alpha-cristobalite SiO2 (101) surface, single silanol coverage 4.9 /nm², reaction O-VOCl2* + NH3 → O-VOCl(NH2)* + HCl (co-reactant's ligand exchange; following O-H* + VOCl3 → O-VOCl2* + HCl; the grafted V is bonded to one O of the surface), 1.63 nm² slab cell by r2SCAN+rVV10 => Bader charge of the reacting O atom at the transition state -1.46 e, Bader charge of the reacting V atom at the transition state 2.16 e, Bader charge of the reacting Cl atom at the transition state -0.63 e, Bader charge of the reacting N atom at the transition state -1.26 e
4H-SiC(0001), with one OH on each top Si atom, reaction O-H* + InMe3 → O-InMe2* + CH4 (first ligand exchange), 0.98 nm² cell by r2SCAN+rVV10 (remark: on the hexagonally stacked one of this polytype's two terraces; charges from the smooth valence density) => Bader charge on the reacting O atom in the transition state -1.50 e, Bader charge on the reacting H atom in the transition state 0.55 e, Bader charge on the reacting In atom in the transition state 1.40 e, Bader charge on the reacting C atom in the transition state -0.44 e